Calculated properties

Compound & Case & Method & Remark & EB(Hf 4f7/2) (adsorbate-free surface E_vac = 0, calibrated to one experimental line) [eV] \\
\hline
bare a-HfO2 & Hf atom (in Cl3Hf; bonded to 3 Cl, and to 2 O of the surface) of reacted HfCl4 (split into Cl3Hf (on Hf and O) and Cl (on Hf)), surface coverage 0.84 nm⁻² & r2SCAN ΔSCF on r2SCAN+rVV10 geometries & its lab check passed, but had no case like this; one small patch, and a learned potential made the glass; its calibration, in a metal, may not carry over; other products may be lower; less sure for a transition metal in a compound & 22.33 \\